r2SCAN meta-GGA predicts that TlVO$_{2}$(SO$_{4}$)·3H$_{2}$O (P2$_{1}$, #4) has an rms vibrational amplitude of Tl in the a direction at 298 K of 0.140 angstrom, a r.m.s. amplitude of vibration of thallium parallel to the b axis at 298 K of 0.163 angstrom, an rms thermal displacement of Tl atoms parallel to c at 298 K of 0.149 angstrom, an rms vibrational amplitude of V in the a direction at 298 K of 0.082 angstrom, a r.m.s. amplitude of vibration of vanadium parallel to the b axis at 298 K of 0.106 angstrom and an rms thermal displacement of V atoms parallel to c at 298 K of 0.110 angstrom.